Calculated properties

Q: What does r²SCAN give for Ge at the Σ3 (112)[1-10] symmetric tilt grain boundary in bcc Mo (one solute atom per 0.73 nm²) (remark: not checked against measurements)?
A: The surface segregation energy from a substitutional site in bulk Mo, solute at its most stable site on either fracture surface (negative if bound) is -1.95 eV.

Task: estimate the r²SCAN result for Zr at the coincidence interface of Mo(001) with TiN(001) (one solute atom per 0.79 nm², matched at 8:9 surface cells, rotated by 45°, TiN strained by -0.7% and -0.7%) (remark: not checked against measurements; an idealized interface, with no sites tried inside the TiN).
Answer: free-surface segregation energy of a substitutional solute in bulk molybdenum, segregated to the TiN fracture surface (negative if bound) 2.71 eV

Task: estimate the r²SCAN result for W at the coincidence boundary between Mo (110) and Ti (0001) (one solute per 1.05 nm² of interface, lattice-matched at 15:14 surface cells with a 0.4° twist, mismatch strain of 1.4% and -0.6% taken up by Ti) (remark: not checked against measurements; an idealized interface, with no sites tried inside the Ti; the partner has distorted; a lower, rearranged form isn't counted; the host has moments that may be an artifact).
Answer: surface segregation energy, substitutional solute in bulk Mo to the Mo fracture surface, negative if bound 0.01 eV

Q: What does r²SCAN give for the Re impurity at the Mo(110)/bcc-Ta(110) coincidence-site-lattice interface (one solute per 0.63 nm² of interface, lattice-matched at 9:8 surface cells with a 19.5° twist, mismatch strain of 1.1% and 1.1% taken up by Ta) (remark: not checked against measurements; an idealized interface, with no sites tried inside the Ta; an atom of the conductor has entered the other material)?
A: The surface segregation energy, substitutional solute in bulk Mo to the Mo fracture surface, negative if bound is -0.21 eV.